DFT results

GeI4 adsorbed on bare Cu(111), coverage 1.14 per nm², reacted: split into GeI (on Cu) and 3 × I (on Cu), 3 Ge-I bonds opened | r²SCAN+rVV10 | shortest interfacial I-Cu bond, adsorbate I to substrate Cu: 2.62 angstrom | shortest interfacial Ge-Cu bond, adsorbate Ge to substrate Cu: 2.37 angstrom